Computed values

aqueous conversion of [Y(C6H4O2)2(H2O)4]⁻ (square antiprismatic, singlet, ligand bound by 4 phenolic O) to [Y(C6H4O2)2(H2O)5]⁻ (dodecahedral, singlet, ligand bound by 3 phenolic O), balanced by liquid water; ligand, in any protonation state: catecholate by PBE0-D3(BJ)/SMD//B3LYP-D4 with no outer waters (remark: not checked against measurements) -> standard Gibbs free energy change at 25 °C 12.7 kJ mol⁻¹
2×1 reconstructed Si₀.₅Ge₀.₅(100) surface, each dimer atom bearing one H, with O added at a density of 0.8 per square nanometre, recoil ejection of SiHO from the surface, kick along the outward normal to the group SiHO as a whole with ligands that it shared with its neighbours, which has 1 Si-Si, 1 Si-Ge and 1 O-Si bonds to the surface and whose Si lies 1.38 Å below the highest atom, 1.22 nm² cell at 0 K, one trajectory after a recoil of 10.59 eV by r2SCAN molecular dynamics -> restoring force on SiHO at 90.25 fs 0.89 eV/Å, restoring force on SiHO at 112.59 fs 0.45 eV/Å, restoring force on SiHO at 136.32 fs 0.24 eV/Å
O-vacancy defect near the interface of an amorphous HfO₂ film on amorphous SiO₂ (model #2), 5.3 Å into the amorphous SiO2 from interface 1, total charge 0, reaction: Si-Si + a free H atom → Si• + H-Si, or a bridge of H by r2SCAN + transition-state theory with a kT/h prefactor (remark: one path at one site in one model; not checked against measurements) -> zero-point-corrected log10 of the reverse reaction rate in s⁻¹ at 125 °C -7.8, zero-point-corrected log10 of the reverse reaction rate in s⁻¹ at 400 °C 0.9
α-cristobalite SiO2(101) with 4.9 single silanols per nm², reaction O-H* + ZrCp(NMe2)3 → O-Zr(NMe2)3* + CpH (first ligand exchange), 1.63 nm² cell by RPBE//r2SCAN+rVV10 (remark: r2SCAN+rVV10 missed its lab check on barriers; a barrierless path may exist; a higher saddle may lie on the way; other bonds change too) -> backward activation energy from the adsorbed product complex 1.54 eV
5-atom Re nucleus on a Rh(111) substrate, most stable structure that is 3D or stands on the surface by PBEsol -> shortest Re-Re distance in the cluster 2.45 Å, nearest-neighbour distance to surface Rh 2.46 Å, cluster net charge from Bader analysis 1.10 e, ms of the cluster (Hirshfeld, net) 0.0 μ_B, E_adh, frozen free-cluster reference (positive = bound) 15.65 eV
CuAl2 in I4/mcm, randomly placed In atoms on Al sites, 6.2 per 100 lattice sites, or 9% of the Al sites, atoms at rest, averaged over directions by r2SCAN + Kubo-Greenwood on PBEsol geometries (remark: the extrapolation to zero broadening is over 20% unsure; may be somewhat high, as the method gives the perfect crystal a resistivity too) -> residual resistivity ρ0 3.2 μΩ·cm, specific residual resistivity of the defects ρ0/c 0.52 μΩ cm per % of sites
O vacancy with added F near the interface of HfO₂/SiO₂ on Si(001) (model 2), in the silicon, 0.0 Å away from interface 1 with SiO₂, top (001) face by HISS (remark: one site in one model; not checked against measurements) -> passivation reaction energy referenced to molecular F₂ (EF at Si mid-gap, negative = exothermic) -3.90 eV, passivation reaction energy ΔEr (products minus reactants, HF source, 1/2 H₂ by-product, EF at mid-gap of Si) -0.86 eV
InP, vacancy-assisted diffusion of substitutional Be on In sites, path: the lowest for long-range travel, charge -4 by PBEsol (remark: the pair may not be bound; the same calculation in r2SCAN missed its lab check) -> lowest principal value of the migration dipole tensor, P_saddle − ⟨P_ground⟩ with the ground state averaged over its orientations (positive when it dilates the lattice) -1.1 eV, ΔP2 (ΔP1 ≤ ΔP2 ≤ ΔP3), principal values of the saddle-point elastic dipole minus the orientation-averaged ground-state dipole, positive = expansive 3.3 eV, max. principal value of the migration dipole tensor, transition state minus orientational average of the ground state (> 0 for expansion) 6.6 eV